First-principles data

a β′-NbRu(111)/columbite MgNb₂O₆(100) stack was studied in r2SCAN+rVV10 with HSE06 band edges (remark: this method failed a lab check: a barrier's change between two metals on one substrate), where its n-type Schottky barrier equals 0.479 eV and its p-type Schottky barrier equals 4.70 eV.
Within r2SCAN+rVV10 with HSE06 band edges, polar orthorhombic hafnia-structured HfO₂(210) covered by K(110) is found to have an n-type Schottky barrier of 1.36 eV.
the interface between Er₃Si₅ and GaSb(110) was studied in r2SCAN with HSE06 band edges (remark: this method failed a lab check: a barrier's change between two contacts on one III–V crystal; this method failed a lab check: a barrier's change between two nitrides or other such compounds on Si or Ge; 4f levels left out), where its n-type Schottky barrier equals 0.0733 eV and its p-type Schottky barrier equals 0.464 eV.
a tetragonal Mo₂B(101)/cubic MgSe(100) stack, lattice match 2 was studied in r2SCAN+rVV10 with HSE06 band edges (remark: this method failed a lab check: a barrier's change between two metals on one substrate), where its n-type Schottky barrier equals 0.221 eV and its p-type Schottky barrier equals 2.32 eV.